{"formula": "CuZnGaSe3", "sg": "Cm", "case": "temperature: 600, bands: hse06, carriers: electrons, doping: 19", "xc": "AMSET without the carriers' screening of phonons (r2SCAN's bands fitted to HSE06's, with spin-orbit coupling)", "mobility of electrons at 600 K by AMSET [cm²/(V s)]": 280, "mobility of electrons at 600 K by AMSET along the second-best axis [cm²/(V s)]": 285, "share of polar phonons in the pure crystal's scattering of electrons at 600 K [%]": 95, "rate at which polar phonons scatter electrons in the pure crystal at 600 K [per ps]": 40.0, "mobility with 10¹⁹ electrons per cm³ at 600 K by AMSET [cm²/(V s)]": 180, "conductivity with 10¹⁹ electrons per cm³ at 600 K by AMSET [S/cm]": 288}